Calculated properties

Na2CuP (sodium copper phosphide) (space group Cmcm) | HSE06's gap, shifted by Allen-Heine-Cardona theory (r2SCAN) and a learned potential's expansion (of a structure that only it relaxed) | band gap at room temperature using r2SCAN phonons: 1.24 eV